Simulation summary

| Crystal | Space group | Theory | Remark | Energy of mixing from Zn2GeSiAs4 and Zn2GeSiSb4 in the I-4 structure [meV/atom] |
|---|---|---|---|---|
| Zn2GeSiSb2As2 | C2 | SCAN | doubtful: it includes the strain energy of another functional's geometry | 33.40 |